First-principles data

When GdSb in Fm-3m is calculated with r2SCAN+rVV10, the stiffness coefficient c11 is 159 GPa, the stiffness coefficient c12 is 15.6 GPa and the stiffness coefficient c44 is 25.8 GPa.
When UFe8Al4 in I4/mmm, tetragonal is calculated with r²SCAN, the stiffness coefficient c11 is 255 GPa, the stiffness coefficient c12 is 40.7 GPa, the stiffness coefficient c13 is 69.1 GPa, the stiffness coefficient c33 is 247 GPa, the stiffness coefficient c44 is 56.3 GPa and the stiffness coefficient c66 is 34.7 GPa.
We ran r2SCAN+rVV10 shifted to the HSE06 gap on K2CaZn2Se4 in C2/m, monoclinic and found that its refractive index n for 589 nm light polarised at 3° to the c axis is 2.29, its real part of the refractive index for E ∥ b at 589 nm is 2.33 and its refractive index at 589 nm nearly parallel to a* is 2.34.
When Sr3PtBi3 in C2/m, monoclinic is calculated with r2SCAN+rVV10, the Sr 4d projected DOS at the Fermi level (states/eV per Sr atom) is 0.29, the Pt 5d projected DOS at the Fermi level (states/eV per Pt atom) is 0.24, the Bi 6s projected DOS at the Fermi level (states/eV per Bi atom) is 0.034 and the Bi 6p projected DOS at the Fermi level (states/eV per Bi atom) is 0.49.